First-principles data

1. In₂PbF₄ [I4/mmm]: r2SCAN meta-GGA orientationally averaged effective hole mass (harmonic average) 1.729 m0
2. Cs₂Rb₂HgBi₂ [R3̄m]: DFT (PBEsol) (remark: doubtful) orientationally averaged effective hole mass (harmonic average) 1.036 m0
3. MgZnHg₂SeTe₃ [Pmm2]: HSEsol orientationally averaged effective hole mass (harmonic average) 0.179 m0
4. MgCdZnSe₂S [C2]: DFT (PBEsol) orientationally averaged effective hole mass (harmonic average) 0.339 m0, arithmetic mean of the Voigt and Reuss shear moduli 18.79 GPa, modulus of elasticity (Hill average) 50.84 GPa, max. Γ phonon freq. (computed cell) 339.5 cm⁻¹, excess enthalpy over a mechanical mixture of Imm2 MgCdZnS₃ and Imm2 MgCdZnSe₃ 7.004 meV per atom, polycrystalline Poisson's ratio ν (Hill average) 0.353
5. Sr₄SeTe₃ [Cmmm]: HLE17 orientationally averaged effective hole mass (harmonic average) 0.509 m0
6. YTaN₂O [Pmc2₁]: TASK orientationally averaged effective hole mass (harmonic average) 0.902 m0
7. FrNa₂AsS₄ [I4̄2m]: r2SCAN meta-GGA orientationally averaged effective hole mass (harmonic average) 1.427 m0
8. Mo₅S₇SeTe₂ [Cm]: rVV10 orientationally averaged effective hole mass (harmonic average) 0.979 m0, arithmetic mean of the Voigt and Reuss shear moduli 29.71 GPa, modulus of elasticity (Hill average) 74.56 GPa, polycrystalline Poisson's ratio ν (Hill average) 0.255
9. Hg₂SrZnO₄ [P2/m]: r2SCAN+D3(BJ) (remark: doubtful) orientationally averaged effective hole mass (harmonic average) 1.197 m0
10. Sr4CaO5 [I4/m]: r2SCAN-L orientationally averaged effective hole mass (harmonic average) 0.910 m0
11. KZrSe2F [P21/m]: HISS (remark: doubtful) orientationally averaged effective hole mass (harmonic average) 0.440 m0
12. RbNa2SbO4 [I222]: r2SCAN meta-GGA (remark: doubtful) orientationally averaged effective hole mass (harmonic average) 3.460 m0